DFT results

Formula; Case; Functional; Remark; Core-level Mo 3d5/2 binding energy (from the Fermi level, calibrated to one measured line) [eV]; Core-level Mo 3d5/2 binding-energy shift (relative to the substrate's own line) [eV]
clean Mo(110) surface; "surface Mo atom (bonded to 10 Mo, and to C of the adsorbate; level with the adsorbate-free surface's top heavy atom; one of 3 alike) beside intact adsorbed Mo(C6H6)2, coverage 0.89 per nm²"; RPBE ΔSCF on r2SCAN+rVV10 geometries; "its lab check passed, but had no case like this; partly dissociated, with a bond stretched by over 18%"; 227.76; -0.14